Calculated properties

Task: estimate the rev-vdW-DF2 result for orthorhombic Ti3V3MoW2Co3 (Imm2, No. 44) (remark: doubtful: it includes the strain energy of another functional's geometry).
Answer: energy of mixing from TiVMoCo and TiVWCo in the F-43m structure 0.127 meV/atom

Q: What does rev-vdW-DF2 give for orthorhombic Ti3V3Mo2WCo3 (Imm2, No. 44) (remark: doubtful: it includes the strain energy of another functional's geometry)?
A: The energy of mixing from TiVMoCo and TiVWCo in the F-43m structure is 0.135 meV/atom.